Zn$_4$Pd$_2$Pt$_3$ (P-3m1), (11-20) slab, thickness t = 4.3 Å / r2SCAN+D3(BJ)-ATM / work function 4.90 eV
LaIrSn3, (100) film, about 10 Å thick (on the ordered crystal's own axes), with Cd for the outermost Sn / HSE12 / work function 3.73 eV
GaZnTiHf (I-4m2), (100) slab, thickness t = 4.1 Å / LDA / work function 4.02 eV
palladium(IV) fluoride (Cmce), sheet, 3 layers thick / r2SCAN+D3(BJ)-ATM / work function 9.59 eV
cubic GaPu$_3$, (311) slab, thickness t = 4.0 Å / LDA (remark: not the ground state) / work function 3.44 eV
Ag$_4$PdCa$_5$ (P4/mmm), (110) slab, thickness t = 10.2 Å / r²SCAN / work function 2.76 eV
Pt$_6$Mg$_5$Ca (Cmmm), (010) slab, thickness t = 12.7 Å / GGA-PBEsol / work function 4.06 eV
LiTl (Pm-3m), (110) surface, 12.1 Å film / rev-vdW-DF2 / work function 3.81 eV